Calculated properties

Q: What does DFT-LDA give for ordered Al0.25Ga0.75Sb [Cm]?
A: The mean bond length between the Sb site and its 4 nearest neighbours is 2.631 Å.

Task: estimate the PBE+D3(BJ) result for SbTaCl8 [P2].
Answer: mean bond length between the Sb site and its 4 nearest neighbours 2.563 Å

Q: What does DFT (PBE) give for ordered In0.375Ga0.5Al0.125Sb [Pm]?
A: The mean bond length between the Sb site and its 4 nearest neighbours is 2.762 Å.

Task: estimate the DFT (PBEsol) result for CuAlSb2P2 [C2].
Answer: mean bond length between the Sb site and its 4 nearest neighbours 2.638 Å

Task: estimate the DFT (PBE) result for SbB5P6 [Cm].
Answer: mean bond length between the Sb site and its 4 nearest neighbours 2.739 Å

Task: estimate the DFT (PBEsol) result for ordered In0.5Ga0.25Al0.25Sb [Cm].
Answer: mean bond length between the Sb site and its 4 nearest neighbours 2.740 Å

Task: estimate the DFT (r2SCAN) result for In2GaAl3Sb3As3 [Cm].
Answer: mean bond length between the Sb site and its 4 nearest neighbours 2.686 Å

Task: estimate the DFT (r2SCAN) result for the indium gallium aluminum antimonide InGaAlSb3 [Cm].
Answer: mean bond length between the Sb site and its 4 nearest neighbours 2.725 Å